Simulation summary

formula & symmetry & method & site-resolved spin magnetic moment of O [μ_B] \\
\hline
tetragonal CsO$_2$ & I4/mmm & RPBE & 0.32 \\